DFT results

- HgBrI in Cmc2_1, at 1 GPa: rev-vdW-DF2 lowest photon energy hν with α ≥ 10 μm⁻¹ 2.302 eV, reflectance (589 nm) 27.88 %, n(589 nm) 3.224, imaginary refractive index (589 nm) 0.202, n(193 nm) 1.743, imaginary refractive index (193 nm) 1.840
- Au8Ag3 in C2/m: GGA-PBEsol lowest optical phonon frequency at Γ (imaginary shown as negative) 41.59 cm^-1
- ZrTi4Co in P4/mmm: r²SCAN lattice parameter a 2.986 Å, length of lattice vector c 11.34 Å, D_calc 5.612 g/cm^3, average nearest-neighbor distance 2.732 Å
- P3Cl14Br in I4/m: r²SCAN mean atomic volume 26 A^3/atom
- Y7In2Se3 in C2/m, -1.5% biaxial strain in the (001) plane: r²SCAN longest Se–X distance (X = first-shell neighbor) 2.905 Å, εzz (z normal to the (001) plane) 1.488 %
- Mg3Y3Au2Cu in P-62m, -1.2% biaxial strain in the (11-20) plane: GGA-PBEsol mean atomic volume 21 A^3/atom
- ordered Al0.5Ga0.5AsN2 in I-4, on the lattice of AlIn2GaN4: revTPSS average DOS within approximately ±0.2 eV of the Fermi level 0.251 states/eV per atom
- GeSi10C5 in P3m1, at 8 GPa: HSE computed E_gap 0.0 eV
- MoPtCo in Cmmm: GGA-PBEsol ΔEf -0.1 eV/atom
- SO3 in P-421c: HSE06+BSE ground-state direct-exciton binding energy 2.364 eV, lowest optically allowed excitonic transition energy 6.175 eV, RI at 589 nm (incl. excitons) 1.687
- ordered CdSe0.25Te0.25S0.5 in Amm2, -0.8% biaxial strain in the (100) plane: PBEsol+D3(BJ) computed E_gap 0.3 eV
- SrFe2Se4 in I4/m, +0.8% biaxial strain in the (001) plane: GGA-PBEsol lattice parameter a 7.623 Å, length of lattice vector c 5.170 Å, D_calc 5.696 g/cm^3, average nearest-neighbor distance 2.385 Å, shortest center-to-vertex distance in the Se coordination polyhedron 2.239 Å, longest Se–X distance (X = first-shell neighbor) 2.239 Å
- LiSnNO in Pmmn: r²SCAN computed lowest direct bandgap 1.736 eV
- Ba2MnTeO6 in Fm-3m: PET-OMat-S (machine-learned potential) K0 113 GPa
- Ba2CaTaO6 in C2/m: r²SCAN lattice parameter a 10.42 Å, unit-cell edge length b 6.004 Å, length of lattice vector c 6.052 Å, D_calc 6.365 g/cm^3, average nearest-neighbor distance 2.170 Å, β (conventional cell) 125.4 degrees
- Ta2MoCrN4 in P-6m2: r²SCAN mean atomic volume 10 A^3/atom